Relaxed structures from a DFT study of Tc on Si's site in SiC (P63mc); 4H polytype, on the quasi-cubic site of Si

They can include metastable forms, forms that only their symmetry keeps from distorting, and reference structures, such as a clean host or a free molecule. Many lattices were held, and may come from another functional. Learned potentials proposed many of the starting structures, and made any amorphous part.

A supercell with the defect (80 C, 79 Si and 1 Tc atoms, charge +1, net moment 2 μB), relaxed in HSE06:
160
Lattice="-6.1558 10.6622 0 7.6948 -2.6655 -10.0772 -12.3116 -5.3311 0" pbc="T T T"
Si -0.045 -5.345 -10.067
Si 1.533 -2.623 -10.065
Si 4.628 -2.623 -10.067
Si 0.005 0.002 -10.075
Si -4.65 2.632 -10.067
Si -1.505 2.638 -10.065
Si 0.043 5.318 -10.067
C -6.156 -5.328 -8.187
C -3.081 -5.331 -8.187
C -7.694 -2.665 -8.187
C -4.616 -2.664 -8.188
C -1.539 -2.665 -8.188
C 1.537 -2.659 -8.184
C 4.62 -2.66 -8.185
C -9.231 0 -8.188
C -6.156 -0.002 -8.187
C -3.077 0.001 -8.188
C 0.001 0.001 -8.187
C 3.078 0.002 -8.188
C -10.773 2.666 -8.188
C -7.696 2.665 -8.189
C -4.621 2.661 -8.186
C -1.534 2.662 -8.185
C 1.54 2.666 -8.188
C -6.163 5.33 -8.186
C 0.007 5.331 -8.185
C -3.077 5.332 -8.139
Si -4.619 -6.22 -7.558
Si -6.155 -3.552 -7.558
Si -3.08 -3.554 -7.559
Si -0.004 -3.552 -7.557
Si -7.695 -0.89 -7.558
Si -4.618 -0.89 -7.559
Si -1.539 -0.888 -7.558
Si 1.538 -0.881 -7.552
Si 4.618 -0.88 -7.555
Si -9.235 1.775 -7.557
Si -6.163 1.771 -7.555
Si -3.078 1.773 -7.557
Si 0.006 1.773 -7.552
Si 3.079 1.778 -7.558
Si -7.704 4.439 -7.555
Si 1.548 4.44 -7.553
Si 0.003 7.111 -7.555
Si -4.642 4.428 -7.544
Si -1.514 4.429 -7.544
Si -3.078 7.137 -7.544
C -7.698 -6.22 -5.663
C -9.237 -3.555 -5.664
C -6.157 -3.554 -5.66
C -3.079 -3.554 -5.661
C -10.772 -0.889 -5.66
C -7.696 -0.889 -5.663
C -4.618 -0.888 -5.661
C -1.539 -0.888 -5.664
C 1.537 -0.888 -5.66
C -12.313 1.777 -5.662
C -9.235 1.777 -5.662
C -6.158 1.778 -5.664
C -3.079 1.78 -5.664
C -0.001 1.776 -5.66
C -10.775 4.442 -5.663
C -7.695 4.441 -5.664
C -4.62 4.441 -5.659
C -1.537 4.442 -5.657
C -6.154 7.107 -5.664
C -3.078 7.111 -5.658
Si -6.158 -5.333 -5.047
Si -7.7 -2.666 -5.047
Si -4.617 -2.665 -5.046
Si -1.536 -2.665 -5.048
Si -12.307 0.002 -5.036
Si -9.234 0.001 -5.039
Si -6.158 0.003 -5.047
Si -3.076 0.004 -5.048
Si 0 0.001 -5.038
Si 3.077 0.001 -5.039
Si -13.848 2.668 -5.037
Si -10.772 2.666 -5.04
Si -7.696 2.665 -5.041
Si -4.618 2.663 -5.038
Si -1.538 2.664 -5.037
Si 1.539 2.666 -5.038
Si -9.233 5.329 -5.048
Si -6.158 5.332 -5.038
Si -3.077 5.332 -5.039
Si -4.618 7.999 -5.037
C -7.703 -2.669 -3.156
C -6.157 0.007 -3.156
C -3.076 0.008 -3.156
C -7.694 2.665 -3.151
C -4.617 2.665 -3.15
C -12.318 5.325 -3.156
C -9.227 5.325 -3.157
C -6.155 5.33 -3.151
C -3.078 5.33 -3.151
C -7.686 7.993 -3.156
C -9.235 -5.332 -3.149
C -10.775 -2.667 -3.149
C -4.617 -2.666 -3.129
C -12.311 0 -3.149
C -9.234 -0.001 -3.148
C 0 -0.001 -3.148
C -13.851 2.663 -3.15
C -10.773 2.664 -3.149
C -1.539 2.667 -3.15
C -4.615 7.995 -3.15
Si -6.177 -1.764 -2.558
Si -3.055 -1.764 -2.557
Si -10.772 6.193 -2.557
Si -10.772 -4.442 -2.52
Si -7.698 -4.445 -2.525
Si -12.312 -1.776 -2.52
Si -9.24 -1.776 -2.523
Si -13.85 0.887 -2.52
Si -10.773 0.888 -2.52
Si -7.698 0.892 -2.525
Si -4.616 0.892 -2.525
Si -1.534 0.894 -2.522
Si -12.313 3.547 -2.522
Si -9.231 3.549 -2.525
Si -15.387 3.553 -2.521
Si -6.155 3.554 -2.522
Si -3.076 3.555 -2.521
Si -7.69 6.218 -2.525
Si -4.614 6.219 -2.521
Si -6.148 8.886 -2.522
C -6.237 -1.727 -0.653
C -10.769 6.121 -0.653
C -9.15 8.932 -0.652
C -10.773 -4.442 -0.623
C -12.312 -1.774 -0.624
C -9.247 -1.776 -0.625
C -13.85 0.885 -0.624
C -10.773 0.888 -0.623
C -7.703 0.896 -0.626
C -4.615 0.895 -0.625
C -1.529 0.9 -0.625
C -12.315 3.541 -0.625
C -9.231 3.541 -0.627
C -15.385 3.552 -0.624
C -6.154 3.554 -0.624
C -3.076 3.556 -0.624
C -13.853 6.216 -0.625
C -7.688 6.217 -0.625
C -4.613 6.219 -0.624
C -6.139 8.887 -0.625
Tc -10.775 7.993 -0.051
Si -12.308 -5.33 0
Si -13.849 -2.657 0
Si -10.784 -2.668 0
Si -12.313 0 -0.002
Si -9.24 0 0
Si -16.918 2.662 0
Si -13.856 2.655 0
Si -10.774 2.659 0
Si -4.615 2.674 -0.001
Si -15.398 5.325 -0.001
Si -6.146 5.327 0
Si -3.076 5.33 -0.001
